Calculated properties

Within r2SCAN+rVV10, VTe4 (P4/mcc) is found to have a density of 6.32 g/cm³, an energy above competing phases of 88 meV/atom and a cohesive energy of 3.20 eV/atom. LiSrGe2 (Pnma) was studied in r2SCAN, where its density equals 4.30 g/cm³, its energy above competing phases equals -47 meV/atom, its cohesive energy equals 3.39 eV/atom and its states at Fermi level equals 0.25 per eV per atom. Within r2SCAN, Sr5Br8Cl2 (P4/n) is found to have a density of 4.09 g/cm³, an energy above competing phases of -3 meV/atom and a cohesive energy of 4.00 eV/atom. Co7Si (Fm-3m) was studied in r2SCAN, where its density equals 8.46 g/cm³, its energy above competing phases equals 53 meV/atom, its cohesive energy equals 4.79 eV/atom and its states at Fermi level equals 0.54 per eV per atom. rock-salt ScS (Fm-3m) was studied in r2SCAN, where its density equals 3.61 g/cm³, its energy above competing phases equals 15 meV/atom and its states at Fermi level equals 0.51 per eV per atom. When ScS (Fm-3m) is measured, the density is 3.59 g/cm³ (pycnometry). LaMoO3 (Pnma) was studied in r2SCAN+U, where its density equals 6.98 g/cm³ and its energy above competing phases equals -72 meV/atom. LiV4O5F7 (P1) was studied in r2SCAN+U, where its density equals 3.60 g/cm³ and its energy above competing phases equals 68 meV/atom. MnVTe3 (P-31c) was studied in r2SCAN, where its density equals 6.20 g/cm³, its energy above competing phases equals 69 meV/atom, its cohesive energy equals 3.44 eV/atom and its states at Fermi level equals 0.75 per eV per atom. Within r2SCAN, Sr3BiO6 (R-3) is found to have a density of 5.40 g/cm³, an energy above competing phases of 91 meV/atom, a cohesive energy of 4.65 eV/atom and a states at Fermi level of 0.70 per eV per atom. CaAg2SnS4 (I-42m) was studied in r2SCAN+rVV10, where its density equals 4.16 g/cm³, its energy above competing phases equals 79 meV/atom and its cohesive energy equals 3.82 eV/atom. Within r2SCAN, RaMn2Sb2 (P-3m1) is found to have a density of 6.09 g/cm³, an energy above competing phases of 84 meV/atom and a cohesive energy of 3.23 eV/atom. Within r2SCAN, Tm2Ni2Cd3 (Cmmm) is found to have a density of 9.51 g/cm³, an energy above competing phases of -5 meV/atom and a states at Fermi level of 0.46 per eV per atom. ordered FeGa0.25Al0.75 (Pmmm) was studied in r2SCAN, where its density equals 6.08 g/cm³, its energy above competing phases equals -4 meV/atom, its cohesive energy equals 4.26 eV/atom and its states at Fermi level equals 0.22 per eV per atom. K2GeAs2 (Ibam) was studied in r2SCAN+rVV10, where its density equals 3.31 g/cm³, its energy above competing phases equals -25 meV/atom and its cohesive energy equals 2.92 eV/atom. AgPtO2 (P2/m) was studied in r2SCAN, where its density equals 10.24 g/cm³, its energy above competing phases equals 23 meV/atom and its cohesive energy equals 4.02 eV/atom. MgAl2Se4 (I-4) was studied in r2SCAN+rVV10, where its density equals 3.72 g/cm³, its energy above competing phases equals -20 meV/atom and its cohesive energy equals 4.02 eV/atom.